DFT results

At the HSE06 level, Ta6Mo5Co (space group Immm) shows a mean atomic volume of 16.1 Å^3/atom.
At the r2SCAN+D3(BJ) level, a substitutional bismuth impurity at the selenium site (site 2 of 3) in monoclinic arsenic selenide (space group P2₁/c, monoclinic) (1-in-24 replacement) shows an a-axis lattice constant of 4.347 Å, a unit-cell parameter b of 10.06 Å, a unit cell dimension c of 12.87 Å, an avg. dopant–NN distance (2 neighbors) of 2.750 Å and an atomic volume change ΔΩ/Ω_0 of 1.136 %.
According to MEAM (force field), CoPt₅ (space group P6̄2m, hexagonal) has a mean atomic volume of 14.6 Å^3/atom.
According to PBEsol, a neutral bromine antisite on the sulfur site (3-fold site) in MgMnBi₂S₄Br₂ (space group C2/m, monoclinic) (supercell size: 30 atoms, reference: pure elements) (remark: not the ground state) has a formation energy E_f of 0.66 eV.